DFT results

* In$_{5}$N$_{2}$As$_{2}$Sb (space group No. 8), neutral vacancy on the In sublattice ($\mathrm{V_{In}}$) (site 1 of 5), supercell of 30 atoms: r2SCAN density of states N(E) averaged over approximately E$_{F}$ ± 0.4 eV 0.278 states/eV per atom
* Gd-Cd compound GdCd$_{3}$ (space group No. 194): PBEsol density of states N(E) averaged over approximately E$_{F}$ ± 0.4 eV 1.073 states/eV per atom, electron spin polarization in an energy window around E$_{F}$ -51.68 %, largest local magnetic moment (spin contribution) 7.098 μ_B
* Sr-La-Cu compound SrLa$_{2}$Cu$_{6}$ (space group No. 191): rMS-RPBEl computed band-gap energy 0.0 eV
* yttrium bismuth selenide (Y$_{6}$BiSe$_{5}$) (space group No. 12), (010) face, 18.4 Å thin film: BEEF-vdW (remark: doubtful: it includes the strain energy of another functional's geometry) specific surface energy 0.9 J/m²
* Y-Au-Ag compound Y$_{3}$Au$_{2}$Ag$_{3}$ (space group No. 189), (10$\bar{1}$0) face, 6.4 Å thin film: TM density of states N(E) averaged over approximately E$_{F}$ ± 0.2 eV 0.802 states/eV per atom
* Mg5ZnGa4 (space group P4/mmm): PBEsol lowest zone-center optical phonon frequency (negative if imaginary) 47.43 cm⁻¹
* Mg-Zn-Ga compound MgZnGa (space group No. 12), (110) face, 11.1 Å thin film: r2SCAN specific surface energy 1.0 J/m²
* V-Ir-In compound VIr$_{3}$In$_{2}$ (space group No. 123), (110) face, 4.1 Å thin film: PBEsol computed band-gap energy 0.0 eV